{"compound": "aqueous cleavage of the Si-O bond of Si(OH)3-OSO2OH (a cluster model of SiO2 in sulfuric acid) by H3PO4", "system": "3 further explicit waters, etchant at 1 mol/L, an alternative to the lowest path found, associative path", "method": "ωB97M-V/C-PCM//B3LYP-D4", "remark": "this method missed its lab check", "Gibbs energy barrier at 25 °C (largest rise from the reactants or any minimum reached first) [kJ/mol]": 41.5}
{"compound": "aqueous-phase reaction SiH₃-SiH₃ + HF₂⁻ (Si–Si cleavage, Si cluster model)", "system": "3 further explicit waters, etchant at 1 mol/L, an alternative to the lowest path found, associative path", "method": "r²SCAN-D4/SMD//B3LYP-D4", "remark": "this method missed its lab check", "Gibbs energy barrier at 25 °C (largest rise from the reactants or any minimum reached first) [kJ/mol]": 91.6}
{"compound": "Si(CH₃)₃–OSiH₃ + H₂F₃⁻(aq) (Si–O cleavage, low-k SiCOH cluster model)", "system": "3 further explicit waters, etchant at 1 mol/L, direct path with no adduct", "method": "ωB97M-V/SMD//B3LYP-D4", "remark": "this method missed its lab check", "Gibbs energy barrier at 25 °C (largest rise from the reactants or any minimum reached first) [kJ/mol]": 76.0, "log10 of the Eyring rate per bond in s⁻¹ (25 °C, 1 mol/L of etchant)": -0.5, "log10 of the second-order Eyring rate constant per bond in L mol⁻¹ s⁻¹ (25 °C, dilute limit)": -0.5}
{"compound": "aqueous cleavage of the Ge-Si bond of Ge(OSiH3)3-SiH3 (a cluster model of SiGe under its native oxide) by water", "system": "3 further explicit waters, in pure water, direct path with no adduct", "method": "r²SCAN-D4/SMD//B3LYP-D4", "remark": "this method missed its lab check; ωB97M-V's barriers for Ge and SiGe are far above those from measured etch rates", "Gibbs energy barrier at 25 °C (largest rise from the reactants or any minimum reached first) [kJ/mol]": 168.2, "log10 of the Eyring rate per bond in s⁻¹ (25 °C, in pure water)": -16.7}
{"compound": "Zn–O cleavage by HBr(aq) in Zn(OH)(H₂O)₂–OZn(OH)(H₂O)₂ (In, Ga, Zn or Sn oxide model cluster, e.g. for IGZO or ITO)", "system": "3 further explicit waters, etchant at 1 mol/L, its parts already together, a path on which the metal first binds the new group", "method": "LC-ωPBE-D3(BJ)/SMD//B3LYP-D4", "remark": "this method missed its lab check; the metal has fewer neighbors than in many solids, so may react far more easily than its film; the metal may hold too few waters; ωB97M-V's barriers on metals are below measured ones; forms with a further bridge, which can be much lower, were left out", "Gibbs energy barrier at 25 °C (largest rise from the reactants or any minimum reached first) [kJ/mol]": 40.3, "log10 of the Eyring rate per bond in s⁻¹ (25 °C, 1 mol/L of preassociated etchant)": 5.7}
{"compound": "aqueous-phase Si–O bond cleavage by H2O, aided by H₃PO₄, in the SiO_xN_y model cluster SiF₃-OSi(NH₂)₃", "system": "3 further explicit waters, etchant at 1 mol/L, associative path", "method": "r²SCAN-D4/SMD//B3LYP-D4", "remark": "this method missed its lab check", "Gibbs energy barrier at 25 °C (largest rise from the reactants or any minimum reached first) [kJ/mol]": 31.8, "log10 of the Eyring rate per bond in s⁻¹ (25 °C, 1 mol/L of etchant)": 7.2}
{"compound": "Si–N bond cleavage in Si(CH₃)(OH)₂-NHSiH₃ (a cluster model of SiCN) by OH⁻ in aqueous solution", "system": "3 further explicit waters, etchant at 1 mol/L, an alternative to the lowest path found, associative path", "method": "ωB97M-V/SMD//B3LYP-D4", "remark": "this method missed its lab check; ωB97M-V's Si-N barriers are far below those from measured etch rates", "Gibbs energy barrier at 25 °C (largest rise from the reactants or any minimum reached first) [kJ/mol]": 69.1}
{"compound": "reaction of HF₂⁻ with the SiGe oxide model cluster SiF₃-OGe(OH)₃ in water that breaks the Si–O bond", "system": "3 further explicit waters, etchant at 1 mol/L, associative path", "method": "r²SCAN-D4/SMD//B3LYP-D4", "remark": "this method missed its lab check", "Gibbs energy barrier at 25 °C (largest rise from the reactants or any minimum reached first) [kJ/mol]": 26.2, "log10 of the Eyring rate per bond in s⁻¹ (25 °C, 1 mol/L of etchant)": 8.2}
{"compound": "Ge–Si bond cleavage in Ge(SiH₃)(OH)₂-SiH₃ (a cluster model of SiGe) by HF₂⁻ in aqueous solution", "system": "no further explicit waters, etchant at 1 mol/L, associative path", "method": "ωB97M-V/C-PCM//B3LYP-D4", "remark": "this method missed its lab check; with so few waters the separated reactants lie too high, so the etchant seems too reactive; ωB97M-V's barriers for Ge and SiGe are far above those from measured etch rates", "Gibbs energy barrier at 25 °C (largest rise from the reactants or any minimum reached first) [kJ/mol]": 112.0, "log10 of the Eyring rate per bond in s⁻¹ (25 °C, 1 mol/L of etchant)": -6.8}
{"compound": "B–O bond scission by HF(aq) in the B(OH)F-OSi(OH)₃ cluster model of borosilicate glass", "system": "3 further explicit waters, etchant at 1 mol/L, associative path", "method": "DLPNO-CCSD(T)/CBS//B3LYP-D4 plus ωB97M-V/SMD solvation", "remark": "this method missed its lab check", "Gibbs energy barrier at 25 °C (largest rise from the reactants or any minimum reached first, even off the path) [kJ/mol]": 45.8, "log10 of the Eyring rate per bond in s⁻¹ (25 °C, 1 mol/L of etchant)": 4.8}
{"compound": "Si–N bond-breaking reaction of Si(NH₂)₂(OH)-NHSiH₃ (a cluster representing silicon nitride) with HF and HCl in water", "system": "3 further explicit waters, etchant at 1 mol/L, its parts already together, an alternative to the lowest path found, associative path", "method": "ωB97M-V/SMD//B3LYP-D4", "remark": "this method missed its lab check; the vibrations don't confirm a saddle; ωB97M-V's Si-N barriers are far below those from measured etch rates", "Gibbs energy barrier at 25 °C (largest rise from the reactants or any minimum reached first) [kJ/mol]": 46.6}
{"compound": "the aqueous cleavage of the Ge-Si bond of Ge(SiH3)2F-SiH3 (a cluster model of SiGe) by HF2⁻", "system": "3 further explicit waters, etchant at 1 mol/L, direct path with no adduct", "method": "LC-ωPBE-D3(BJ)/SMD//B3LYP-D4", "remark": "this method missed its lab check; ωB97M-V's barriers for Ge and SiGe are far above those from measured etch rates", "Gibbs energy barrier at 25 °C (largest rise from the reactants or any minimum reached first) [kJ/mol]": 160.3, "log10 of the Eyring rate per bond in s⁻¹ (25 °C, 1 mol/L of etchant)": -15.3}